Computed values

At the DFT-PBEsol level, zinc vanadium fluoride (ZnVF₅) in C2/c shows a theoretical E_LUMO − E_HOMO of 0.054 eV.
According to AM05, a Cr-on-In substitution (Cr(In)) in wurtzite InAs in P6₃mc (sublattice concentration 1/18) (remark: doubtful: the moment doesn't fit the electron count, so bands are partly filled on this k-mesh) has a theoretical E_LUMO − E_HOMO of 0.000 eV.
According to DD-r2SCANH, a neutral missing Ti atom (v(Ti)) (site 1 of 2) in HfTi₂SiO₈ in P2 (24-atom simulation cell) has a theoretical E_LUMO − E_HOMO of 1.840 eV, a total spin magnetic moment of the cell of 4 μB and a maximum site-projected spin moment of 0.737 μB.
At the DFT-PBEsol level, an Ir-on-vanadium substitution (Ir(V)) in cubic HfV₂O₇ in Pa3̄ (sublattice concentration 1/8) shows a theoretical E_LUMO − E_HOMO of 0.499 eV.
According to WC, a neutral Ga-on-Al antisite (next to 4 Al, 4 Ga and 4 Nb) in Nb2Ga3Al3 in P-4m2 (32-atom cell) has a theoretical E_LUMO − E_HOMO of 0.000 eV.
According to DD-RSH-CAM, a Co-on-Sn substitution (Co(Sn)) in ilmenite ZnSnO₃ (sublattice concentration 1/8) has a theoretical E_LUMO − E_HOMO of 4.594 eV, a total spin magnetic moment of the cell of 5 μB and a maximum site-projected spin moment of 3.646 μB.
According to DFT (LDA), a Sb-on-Pb substitution (Sb(Pb)) (site 2 of 3) in Pb₄S₃Te in Cm (dopant: Sb, 12.5%) has a theoretical E_LUMO − E_HOMO of 0.000 eV.
At the DFT (LDA) level, Zr₂Sn₂SSe₇ in P3m1 shows a theoretical E_LUMO − E_HOMO of 0.117 eV.